Computed values

compound & case & theory & remark & quadrupole coupling C_Q of ¹¹⁵In [MHz] \\
\hline
InGaZnO₄ with an amorphous structure & In atom (bonded to 6 O; 3.07 Å from the defect) at interstitial H (charge -1; as a hydroxyl; nearest metals Ga at 2.5 Å, In at 2.6 Å, Zn at 2.8 Å, Zn at 2.9 Å and In at 3.1 Å) & LAK on r2SCAN geometries & such values missed their lab check, which had only other elements; a learned potential made the glass; it may ionize in a larger cell; metals trap two of the electrons, and in HSE06 such forms are almost never as stable as charge +1 & 108 \\